Formula	System	Functional	Remark	Electronic energy of the third transition state relative to the separated reactants (Si-N breaks) [kJ/mol]	Electronic energy of the product complex relative to the separated reactants [kJ/mol]
cleavage of the Si–N bond in the silicon nitride model cluster Si(NHSiH₃)(NH₂)₂-NH₂ by aqueous OH⁻ in the presence of N(CH₃)₄⁺	associative route in 1 M pre-associated etchant with 3 extra explicit solvent waters	ωB97M-V/SMD//B3LYP-D4	this method missed its lab check	-50.6	-108.2